DFT results

Compound  Space group  Functional  Result
SrBiCoRuO6  Pc  r2SCAN+U  magnitude of C_Q(Bi) 394 MHz; highest-frequency Bi NQR line 64.5 MHz; V_zz(Co) 9.44 ×10²¹ V/m²; Co-site field-gradient asymmetry parameter 0.19; magnitude of C_Q(Co) 95.8 MHz; highest-frequency Co NQR line 20.5 MHz
tetragonal Ta₂NiPd₉  P4/mmm  DFT (r2SCAN)  magnitude of C_Q(Ni) 33.6 MHz; highest-frequency Ni NQR line 16.8 MHz